Computed values

Task: estimate the r2SCAN result for a Bi-on-Al substitution in rhombohedral lanthanum aluminium oxide (q = +2) (remark: such values missed their lab check, which had only other elements).
Answer: mean La 3d BE shift vs. defect-free bulk in the initial-state approximation (6 atoms 3.4 Å from the defect centre, lower-valued of 2 groups at this distance) 0.24 eV, La 3d BE(defective) − BE(pristine), initial state only, 2-atom mean for the higher-valued of 2 kinds of site at 3.4 Å from the defect centre 0.32 eV and initial-state E<sub>B</sub>(defective) − E<sub>B</sub>(pristine) for Al 2p, averaged over 2 atoms 3.9 Å from the defect center 0.25 eV